orthorhombic MoN2Ti3 (Imm2) | DFT (LDA) (remark: doubtful: the average over energy may be far from the value at the Fermi level itself, and can even change the other way) | density of states within about 0.2 eV of the Fermi level 0.723 states/eV per atom
cubic diplatinum silicide (Fm-3m) | WC | density of states within about 0.2 eV of the Fermi level 0.578 states/eV per atom | mean Fermi velocity 5.055 10⁵ m/s
CoPtCu (P3m1), +3% biaxial strain in the (0001) plane | DFT-PBE | density of states within about 0.2 eV of the Fermi level 1.086 states/eV per atom | mean Fermi velocity 3.176 10⁵ m/s | spin polarisation near the Fermi level -64.37 % | largest spin moment on one atom 1.824 μB | energy relative to the unstrained cell 26.74 meV/atom | mean in-plane stress, positive in tension 9.837 GPa
orthorhombic CGe3Si4 (Amm2), +0.5% [010] uniaxial strain | DFT (LDA) | density of states within about 0.2 eV of the Fermi level 0.108 states/eV per atom